Calculated properties

DFT (r2SCAN) gives a Ga atom (with a share of the trapped electrons; neighbours O at 1.86, 1.88 and 1.90 Å; nearest metal Ga at 2.43 Å; 1.55 Å from the defect) at an O vacancy holding one H (charge -1; as H on metal; the missing O was bonded to 3 Ga; nearest metals Ga at 1.5 Å, Ga at 1.5 Å, Ga at 1.8 Å, Ga at 3.3 Å and Ga at 3.5 Å) in amorphous oxide of Ga and Zn in the atomic ratio 5:1 (remark: a learned potential made the glass; metals trap two of the electrons) a gain of s electrons in the atom's sphere (relative to the same atom without the defect) of 0.06. DFT (r2SCAN) predicts that an In atom (with a share of the trapped electrons; neighbours O at 2.13, 2.14 and 2.16 Å; nearest metal Zn at 2.72 Å; 1.57 Å from the defect) at an O vacancy with one H 2.5 Å away (charge -1; as H on metal; the missing O was bonded to 1 In and 3 Zn; the metals nearest to the vacant site are In at 1.6 Å, Zn at 1.8 Å, Zn at 1.8 Å, Zn at 2.1 Å and In at 3.4 Å) in amorphous oxide of In and Zn in the atomic ratio 1:2 (remark: a learned potential made the glass; it may ionize in a larger cell; metals trap two of the electrons, and in HSE06 such forms are almost never as stable as charge +1) has a gain of s electrons in the atom's sphere (relative to the same atom without the defect) of 0.10. DFT (r2SCAN) gives an In atom (with a share of the trapped electrons; neighbours O at 2.07, 2.11 and 2.15 Å; nearest metal In at 2.94 Å; 3.76 Å from the defect) at an O vacancy holding one H (charge -1; as H on metal; the missing O was bonded to 3 In and 1 Zn; nearest metals In at 1.8 Å, In at 2.3 Å, Zn at 2.7 Å, In at 3.7 Å and In at 3.8 Å) in amorphous oxide of In and Zn in the atomic ratio 2:1 (remark: a learned potential made the glass; it may ionize in a larger cell; metals trap two of the electrons, and in HSE06 such forms are almost never as stable as charge +1) a gain of s electrons in the atom's sphere (relative to the same atom without the defect) of 0.20.